Simulation summary

ωB97M-V//r²SCAN+rVV10 run on AlMe2(OiPr) adsorbed on bare α-quartz SiO2(0001), closed by siloxane bridges, coverage 0.70 per nm², intact (remark: not checked against measurements; counts from the monomer, though the vapour can be largely dimers) finished: electronic adsorption energy ΔE_ads, exothermic negative = -1.15 eV